Simulation summary

Compound  System  Functional  Remark  Result
aqueous reaction H2O + H4O4Si2 (SMILES O[Si]1(O)O[SiH2]O1) → Si(OH)3(OSiH2OH)  purely implicit solvation in pure water, undissociated molecules at 1 M  r²SCAN-D4/SMD//B3LYP-D4  checked against only a few measurements  Gibbs energy of reaction at 25 °C -86.9 kJ/mol
reaction H2O2 + Sb(OH)2(OSb(OH)2) → Sb(OH)2(OOH) + Sb(OH)3 in aqueous solution  purely implicit solvation in pure water, undissociated molecules at 1 M  DLPNO-CCSD(T)/CBS//B3LYP-D4 plus ωB97M-V/SMD solvation  checked against only a few measurements  Gibbs energy of reaction at 25 °C 4.2 kJ/mol
the aqueous reaction H2O2 + Ga(OH)2(PH2)(H2O) → H2O + Ga(OH)2(OPH2)(H2O)  undissociated molecules at 1 mol/L in pure water, no explicit solvent  PBE0-D3(BJ)/SMD//B3LYP-D4  checked against only a few measurements  Gibbs energy of reaction at 25 °C -322.6 kJ/mol
the aqueous reaction HOCl + SiH(SiH3)3 → HCl + Si(OH)(SiH3)3  undissociated molecules at 1 mol/L in pure water, no explicit solvent  LC-ωPBE-D3(BJ)/SMD//B3LYP-D4  checked against only a few measurements  Gibbs energy of reaction at 25 °C -311.6 kJ/mol
reaction HCl + Si(OH)3(OSi(OH)3) → SiCl(OH)3 + Si(OH)4 in aqueous solution  purely implicit solvation in pure water, undissociated molecules at 1 M  ωB97M-V/SMD//B3LYP-D4  checked against only a few measurements  Gibbs energy of reaction at 25 °C 9.8 kJ/mol; electronic energy of reaction 16.4 kJ/mol
HF + Si(GeH3)2(SiH3)(SiH2OH) reaction yielding SiH2F(OH) + SiH(GeH3)2(SiH3) in water  purely implicit solvation in pure water, undissociated molecules at 1 M  LC-ωPBE-D3(BJ)/SMD//B3LYP-D4  checked against only a few measurements; the continuum hydrates HF too weakly  Gibbs energy of reaction at 25 °C -120.1 kJ/mol
NH2OH + Si(NH2)4 reaction yielding NH3 + Si(NH2)3(ONH2) in water  purely implicit solvation in pure water, undissociated molecules at 1 M  PBE0-D3(BJ)/SMD//B3LYP-D4  checked against only a few measurements  Gibbs energy of reaction at 25 °C -35.1 kJ/mol
the aqueous reaction H2O2 + Ti(OH)2(OOH)(NHTi(OH)3) → Ti(OH)2(OOH)2 + Ti(OH)3(NH2)  undissociated molecules at 1 mol/L in pure water, no explicit solvent  ωB97M-V/SMD//B3LYP-D4  checked against only a few measurements  Gibbs energy of reaction at 25 °C -57.4 kJ/mol; electronic energy of reaction -58.7 kJ/mol
HCl + Si(OH)4 reaction yielding H2O + SiCl(OH)3 in water  purely implicit solvation in pure water, undissociated molecules at 1 M  LC-ωPBE-D3(BJ)/SMD//B3LYP-D4  checked against only a few measurements  Gibbs energy of reaction at 25 °C 8.0 kJ/mol
solution-phase reaction Si(OH)(NH2)2(NHSiH3) + H3PO4 → SiH3(NH2) + Si(OH)(NH2)2(OP(O)(OH)2) with water as the solvent  purely implicit solvation in pure water, undissociated molecules at 1 M  DLPNO-CCSD(T)/CBS//B3LYP-D4 plus ωB97M-V/SMD solvation  checked against only a few measurements  Gibbs energy of reaction at 25 °C -62.4 kJ/mol
aqueous reaction H3PO4 + Zn(OH)(OIn(OH)2(H2O))(H2O)2 → P(O)(OH)2(OIn(OH)2(H2O)) + Zn(OH)2(H2O)2  purely implicit solvation in pure water, undissociated molecules at 1 M  ωB97M-V/C-PCM//B3LYP-D4  checked against only a few measurements  Gibbs energy of reaction at 25 °C 41.9 kJ/mol
aqueous-phase reaction of Al(OH)2(OAl(OH)2(H2O))(H2O) with H2O2 to give Al(OH)2(OOH)(H2O) and Al(OH)3(H2O)  purely implicit solvation in pure water, undissociated molecules at 1 M  LC-ωPBE-D3(BJ)/SMD//B3LYP-D4  checked against only a few measurements  Gibbs energy of reaction at 25 °C 57.1 kJ/mol
the aqueous reaction HCl + Hf(OH)3(NH2) → NH3 + HfCl(OH)3  undissociated molecules at 1 mol/L in pure water, no explicit solvent  DLPNO-CCSD(T)/CBS//B3LYP-D4 plus ωB97M-V/SMD solvation  checked against only a few measurements  Gibbs energy of reaction at 25 °C -106.2 kJ/mol
aqueous reaction H3PO4 + Sc(OH)2(OSc(OH)2(H2O))(H2O) → Sc(OH)2(OP(O)(OH)2)(H2O) + Sc(OH)3(H2O)  purely implicit solvation in pure water, undissociated molecules at 1 M  DLPNO-CCSD(T)/CBS//B3LYP-D4 plus ωB97M-V/SMD solvation  checked against only a few measurements  Gibbs energy of reaction at 25 °C -23.5 kJ/mol
aqueous reaction H3PO4 + [Si(O)(OH)2(OSiH3)]⁻ → [Si(O)(OH)2(OP(O)(OH)2)]⁻ + SiH3(OH)  purely implicit solvation in pure water, undissociated molecules at 1 M  PBE0-D3(BJ)/SMD//B3LYP-D4  checked against only a few measurements  Gibbs energy of reaction at 25 °C -75.1 kJ/mol
H2O + GeCl(OH)2(OGeH3) reaction yielding GeH3(OH) + GeCl(OH)3 in water  purely implicit solvation in pure water, undissociated molecules at 1 M  DLPNO-CCSD(T)/CBS//B3LYP-D4 plus ωB97M-V/SMD solvation  checked against only a few measurements  Gibbs energy of reaction at 25 °C -0.1 kJ/mol
reaction HCl + Si(OH)3(OGa(OH)2(H2O)) → Si(OH)4 + GaCl(OH)2(H2O) in aqueous solution  purely implicit solvation in pure water, undissociated molecules at 1 M  LC-ωPBE-D3(BJ)/SMD//B3LYP-D4  checked against only a few measurements  Gibbs energy of reaction at 25 °C -51.0 kJ/mol
solution-phase reaction H3PO4 + Si(OH)3(NHSiH3) → SiH3(NH2) + Si(OH)3(OP(O)(OH)2) with water as the solvent  purely implicit solvation in pure water, undissociated molecules at 1 M  DLPNO-CCSD(T)/CBS//B3LYP-D4 plus ωB97M-V/SMD solvation  checked against only a few measurements  Gibbs energy of reaction at 25 °C -30.6 kJ/mol
the aqueous reaction CH3COOH + Si(NH2)3(N(SiH3)2) → Si(NH2)3(OC(O)(CH3)) + SiH3(NHSiH3)  undissociated molecules at 1 mol/L in pure water, no explicit solvent  ωB97M-V/C-PCM//B3LYP-D4  checked against only a few measurements  Gibbs energy of reaction at 25 °C -28.6 kJ/mol
aqueous-phase reaction of Y(OH)2(OYF2(H2O))(H2O) with HF to give YF3(H2O) and Y(OH)3(H2O)  purely implicit solvation in pure water, undissociated molecules at 1 M  ωB97M-V/SMD//B3LYP-D4  checked against only a few measurements; the continuum hydrates HF too weakly  Gibbs energy of reaction at 25 °C -35.1 kJ/mol; electronic energy of reaction -12.7 kJ/mol
HF + SiH(OH)2(SiH3) reaction yielding SiHF(OH)2 + SiH4 in water  purely implicit solvation in pure water, undissociated molecules at 1 M  PBE0-D3(BJ)/SMD//B3LYP-D4  checked against only a few measurements; the continuum hydrates HF too weakly  Gibbs energy of reaction at 25 °C -146.7 kJ/mol
Si(OH)2(NH2)(OSiH3) + H2O reaction yielding Si(OH)3(NH2) + SiH3(OH) in water  purely implicit solvation in pure water, undissociated molecules at 1 M  ωB97M-V/SMD//B3LYP-D4  checked against only a few measurements  Gibbs energy of reaction at 25 °C 5.2 kJ/mol; electronic energy of reaction 19.2 kJ/mol
CH3C(O)OOH + SiH2(CH3)(SiH2OH) reaction yielding CH3COOH + SiH2(CH3)(OSiH2OH) in water  purely implicit solvation in pure water, undissociated molecules at 1 M  DLPNO-CCSD(T)/CBS//B3LYP-D4 plus ωB97M-V/SMD solvation  checked against only a few measurements  Gibbs energy of reaction at 25 °C -559.8 kJ/mol
the aqueous reaction H2O + Si(OH)3(OB(OH)2) → B(OH)3 + Si(OH)4  undissociated molecules at 1 mol/L in pure water, no explicit solvent  DLPNO-CCSD(T)/CBS//B3LYP-D4 plus ωB97M-V/SMD solvation  checked against only a few measurements  Gibbs energy of reaction at 25 °C -9.6 kJ/mol